Formula  System  Functional  Remark  Result
a-In–Ga–Zn–O with cation ratio In:Ga:Zn = 2:3:1  102 O atoms, pristine structure from quench run 6  r2SCAN  such values missed their lab check; a learned potential made the glass  mean abs(C_Q) of O-17 over all sites 4.10 MHz; mean absolute ¹⁷O quadrupolar coupling constant C_Q over the 68 sites coordinated by 3 metal atoms 4.87 MHz; mean absolute ¹⁷O quadrupolar coupling constant C_Q over the 33 sites coordinated by 4 metal atoms 2.44 MHz
Ge  carbon-vacancy complex (VGe–CGe), at the measured lattice, charge -2, spin 1, about Cs symmetry, nucleus: C with 3 Ge at 1.99 to 2.00 Å, part of the defect and with the most spin  DD-PBE0 on HSE06 geometries  -  isotropic ¹³C hyperfine coupling constant 29.4 MHz; ¹³C anisotropic hyperfine parameter b (A∥ = a + 2b) 19.6 MHz; local spin population from Voronoi analysis 0.450 electrons